1. Zr6NO (P-31c), point defect B_O, 1 in 4: HSE12s density of states within about 0.4 eV of the Fermi level 0.529 states/eV per atom